DFT results

hexagonal Nb4GeC3 (P6_3/mmc) by PET-OMAD-S (machine-learned potential) → lowest q = 0 optical phonon frequency ν_opt (minus sign if imaginary) 57.38 cm^-1
orthorhombic ZrV3N4 (Cmmm) by MACE-MPA-0 (machine-learned potential) → lowest q = 0 optical phonon frequency ν_opt (minus sign if imaginary) -146.9 cm^-1
Mn4GaGe3 (R3) by MACE-MPA-0 (machine-learned potential) → lowest q = 0 optical phonon frequency ν_opt (minus sign if imaginary) 101.2 cm^-1
Na2MgH4 (I4/mmm) by DFT-r2SCAN → lowest q = 0 optical phonon frequency ν_opt (minus sign if imaginary) 114.2 cm^-1
orthorhombic SnGaCl5 (Immm) by SevenNet-l3i5 (machine-learned potential) → lowest q = 0 optical phonon frequency ν_opt (minus sign if imaginary) -97.29 cm^-1
C24H22N2O4 (P-1) by PET-OMat-S+D3(BJ) (machine-learned potential) → lowest q = 0 optical phonon frequency ν_opt (minus sign if imaginary) 38.56 cm^-1
Zr4C2TeSe (P-6m2) by DFT-PBEsol → lowest q = 0 optical phonon frequency ν_opt (minus sign if imaginary) 97.59 cm^-1
monoclinic Sn3Si2GeN8 (Cm), external pressure of 5 GPa by DFT-PBEsol → lowest q = 0 optical phonon frequency ν_opt (minus sign if imaginary) 101.1 cm^-1
trigonal Nb3TeS5 (P31m) by rev-vdW-DF2 → lowest q = 0 optical phonon frequency ν_opt (minus sign if imaginary) 97.02 cm^-1
tetragonal Sc2ZnSb4 (P-4m2) by PET-MAD-S 1.6 (machine-learned potential) → lowest q = 0 optical phonon frequency ν_opt (minus sign if imaginary) 55.95 cm^-1
trigonal ZrSi4C5 (P3m1) by GFN1-xTB (tight binding) → lowest q = 0 optical phonon frequency ν_opt (minus sign if imaginary) 52.78 cm^-1
C2H6N10S2 (P-1), at 1.5 GPa by r2SCAN+D3(BJ) → lowest q = 0 optical phonon frequency ν_opt (minus sign if imaginary) 101.2 cm^-1
orthorhombic Al4PAs3 (Amm2) by optB88-vdW → lowest q = 0 optical phonon frequency ν_opt (minus sign if imaginary) 71.67 cm^-1
Gd3YCd12 (P-6m2) by PET-OMat-S (machine-learned potential) → lowest q = 0 optical phonon frequency ν_opt (minus sign if imaginary) 40.64 cm^-1
CaZrN2O8 (P-3) by MACE-MPA-0 (machine-learned potential) → lowest q = 0 optical phonon frequency ν_opt (minus sign if imaginary) -107.4 cm^-1
tetragonal Ir3Au (P4/mmm) by PET-OMat-S (machine-learned potential) → lowest q = 0 optical phonon frequency ν_opt (minus sign if imaginary) 70.97 cm^-1
W3Ru4Ti (I4/mmm) by PET-OMat-S (machine-learned potential) → lowest q = 0 optical phonon frequency ν_opt (minus sign if imaginary) 94.23 cm^-1
tetragonal Ir2NiSn (P4/mmm) by AM05 → lowest q = 0 optical phonon frequency ν_opt (minus sign if imaginary) 94.23 cm^-1
monoclinic LiAgPb2S3 (Cm) by PET-MAD-S 1.6 (machine-learned potential) → lowest q = 0 optical phonon frequency ν_opt (minus sign if imaginary) 38.61 cm^-1
cubic TiMnFePt (F-43m) by MACE-MPA-0 (machine-learned potential) → lowest q = 0 optical phonon frequency ν_opt (minus sign if imaginary) 146.4 cm^-1
carbon dioxide phase III, external pressure of 6 GPa by rVV10 → lowest q = 0 optical phonon frequency ν_opt (minus sign if imaginary) 99.03 cm^-1
Zr2SnSiO8 (Imm2) by rigid-ion Morse (force field) → lowest q = 0 optical phonon frequency ν_opt (minus sign if imaginary) -83.00 cm^-1
monoclinic InGaAl2BAs5 (Cm) by PET-OMAD-S (machine-learned potential) → lowest q = 0 optical phonon frequency ν_opt (minus sign if imaginary) 47.34 cm^-1
rhombohedral lithium indium oxide (LiInO2) (R-3m) by DFT-PBEsol → lowest q = 0 optical phonon frequency ν_opt (minus sign if imaginary) -121.1 cm^-1, mean clamped-ion dielectric constant 3.731, polarization-averaged long-wavelength refractive index 1.931